Simulation summary

compound; case; theory; longest Ru–X distance (X = first-shell neighbor) [Å]; ε⊥ (normal to the (001) plane) [%]
löllingite-type RuAs2; +2% biaxial strain parallel to (001); DFT (PBEsol); 2.492; -0.991